Simulation summary

crystal	symmetry	system	method	result
beryllium	P63/mmc	+1.5% biaxial strain in (10-10), no Poisson relaxation	PBEsol	DOS within ~0.2 eV of E_F 0.061 states/eV per atom; free-carrier plasma energy averaged over all directions 5.492 eV; product of resistivity and electron mean free path, averaged over directions 20.38 10⁻¹⁶ Ω m²; strain energy 3.667 meV/atom; average in-plane stress (σ_xx + σ_yy)/2 (tensile > 0) 4.892 GPa
Cd4Te3Se	Cm	-	PET-OMAD-S (machine-learned potential)	Hill-averaged shear modulus G_H 13.12 GPa; modulus of elasticity (Hill average) 35.68 GPa; maximum phonon frequency at Γ (simulation cell) 168.2 cm^-1; ΔH_mix relative to CdSe (P63mc) and CdTe (P63mc) 11.55 meV/atom; VRH Poisson's ratio 0.359; polycrystalline longitudinal sound velocity 3.214 km s⁻¹
ScGaAlN3	P3m1	-	PBEsol	K_0 232 GPa
HfZrCO	P4/mmm	-	SevenNet-0 (machine-learned potential)	elastic constant C44 85.30 GPa; VRH Poisson's ratio 0.324; polycrystalline longitudinal sound velocity 6.400 km s⁻¹; transverse acoustic velocity v_T in polycrystalline form 3.263 km s⁻¹; θ_D from the mean sound velocity 471.0 K
Nb2HfCN2	I4/mmm	-	r2SCAN	ρλ along the c-axis 13.88 10⁻¹⁶ Ω m²
half-Heusler niobium iron antimonide	-	-	LDA	mean atomic volume 16.7 Å^3/atom
B2 TiRu	Pm-3m	-	PET-MAD-S 1.6 (machine-learned potential)	Hill-averaged shear modulus G_H 102.9 GPa; modulus of elasticity (Hill average) 256.1 GPa; elastic constant C11 390.6 GPa; elastic constant C12 55.44 GPa; elastic constant C44 73.41 GPa; VRH Poisson's ratio 0.245
TaNbC2	P4/mmm	superlattice with a 1 + 1 repeat	PBEsol	DOS within ~0.4 eV of E_F 0.333 states/eV per atom; Hill-averaged shear modulus G_H 209.2 GPa; modulus of elasticity (Hill average) 519.0 GPa; free-carrier plasma energy averaged over all directions 7.780 eV; free-carrier plasma energy in the ab plane 7.748 eV; c-axis Drude plasma frequency 7.845 eV
Li8Se3S	Pm-3m	-	PBEsol	formation energy -1.28 eV per atom
Hf2TiC3	P-3m1	-	SevenNet-0 (machine-learned potential)	elastic constant C44 168.8 GPa; VRH Poisson's ratio 0.257; polycrystalline longitudinal sound velocity 6.521 km s⁻¹; transverse acoustic velocity v_T in polycrystalline form 3.731 km s⁻¹; θ_D from the mean sound velocity 541.6 K
antifluorite lithium selenide	Fm-3m	-	PBEsol	K_0 35 GPa
rubidium superoxide	I4/mmm	-	PBE+D3	K_0 18 GPa